DFT results

compound  space group  system  functional  remark  result
In4NAs2Sb  R3m  neutral In vacancy (next to 1 As and 3 Sb), 32-atom cell  DFT-PBEsol  -  density of states within about 0.4 eV of the Fermi level 0.268 states/eV per atom
Y2RhNi3Ga4  C222  mercury substitutional on gallium (HgGa) (site 1 of 3), 1 out of 12  DFT-r2SCAN  -  lattice constant a 5.778 Å; lattice constant b 5.791 Å; lattice constant c 9.905 Å; mean distance from the doped site to its 4 nearest neighbours 2.554 Å; change in volume per atom 1.454 %
In3Ga4AsSb6  P1  neutral gallium-on-indium antisite defect (GaIn) (site 3 of 3), 28 atoms/cell  WC  -  calculated gap between filled and empty levels 0.000 eV
Mg2AuGa2  C2/m  aluminum substitutional on magnesium (AlMg) (9-fold site), 1 out of 12  DFT-PBEsol  -  density of states within about 0.4 eV of the Fermi level 0.300 states/eV per atom
β-TaNO  P21/c  Zn substituting for Ta, 1 in 8  r2SCAN+D3(BJ)  -  net spin moment of the cell 1 μB; largest spin moment on one atom 0.295 μB
In5Ga3TeSe7  Pm  neutral selenium-on-gallium antisite defect (SeGa) (site 3 of 3), 32 atoms/cell  HSE06+D3(BJ)  -  calculated gap between filled and empty levels 0.782 eV; net spin moment of the cell 1 μB; largest spin moment on one atom 0.391 μB
BaMgGa  P4/nmm  silicon substitutional on gallium (SiGa), 1 out of 8  PET-MAD-S 1.6 (machine-learned potential)  -  substitution energy -0.21 eV
(100)-oriented Co2Ge3O8 surface  C2/m  14.3 Å thick film  HSE12s  doubtful: it includes the strain energy of another functional's geometry  surface energy 0.62 J/m²
K4H3Cl  Cmmm  neutral potassium vacancy defect (VK) (next to 1 Cl and 5 H), 48 atoms/cell  DFT-r2SCAN  -  net spin moment of the cell 1 μB; largest spin moment on one atom 0.147 μB
NiGaSi2O6  R3  -  DFT-r2SCAN  -  net magnetic moment 0.11 μB per atom
(11-20)-oriented CdZn2S2Te surface  P3m1  6.1 Å thick film  SG4  -  calculated band gap 1.77 eV
Sc4As3Te  P6_3/mmc  bismuth substitutional on arsenic (BiAs) (site 1 of 2), 4.17% Bi doping  DFT-r2SCAN  -  lattice constant a 3.951 Å; lattice constant c 25.87 Å; mean distance from the doped site to its 6 nearest neighbours 2.879 Å; change in volume per atom 0.948 %
(110)-oriented YZr2Ga surface  Cmcm  12.5 Å thick film  SCAN+rVV10  -  density of states within about 0.2 eV of the Fermi level 1.067 states/eV per atom
In6N2P3As  Cm  neutral indium vacancy defect (VIn) (site 2 of 4), 36 atoms/cell  OFR2  doubtful: the moment doesn't fit the electron count, so bands are partly filled on this k-mesh  net spin moment of the cell 0.666 μB; largest spin moment on one atom 0.073 μB
Cd2ZnS3  Cm  arsenic substitutional on sulfur (AsS) (site 5 of 6), 1 out of 18  DFT-r2SCAN  -  net spin moment of the cell 1 μB; largest spin moment on one atom 0.324 μB
TaNi3  -  (0001) film, about 13 Å thick  BEEF-vdW  -  work function 5.13 eV
ScSb5Se6Te3  Cm  nanosheet, number of layers: 2  HSE06+D3  -  calculated band gap 0.51 eV
wurtzite indium(III) arsenide  -  cadmium substitutional on indium (CdIn), 1 out of 18  r2SCAN+rVV10  doubtful  substitution energy 0.89 eV
1T-vanadium(IV) sulfide  -  aluminum substitutional on vanadium (Al_V), 25% Al doping  DFT (LDA)  -  density of states within about 0.4 eV of the Fermi level 0.649 states/eV per atom; spin polarisation near the Fermi level 31.44 %; net spin moment of the cell 1.346 μB; largest spin moment on one atom 0.581 μB
MgY2N  P6_3/mmc  -  HSEsol  -  density of states within about 0.4 eV of the Fermi level 0.726 states/eV per atom
MgLaIrGe2  -  (100)-oriented film, slab thickness of about 12 Å  HISS  -  density of states within about 0.2 eV of the Fermi level 0.339 states/eV per atom
In2GaPSb2  I-4m2  -  DFT-HSE06  doubtful: it includes the strain energy of another functional's geometry  formation energy -0.23 eV per atom
1T-TiTe2  P-3m1  Cr substituting for Ti, 1 in 9  DFT-HSE06  -  net spin moment of the cell 2.62 μB; largest spin moment on one atom 3.184 μB
NbW2S3TeSe2  Cm  -  r2SCAN+D3(BJ)  -  mean distance from Te to its 3 nearest neighbours 2.737 Å; mean distance from Se to its 3 nearest neighbours 2.561 Å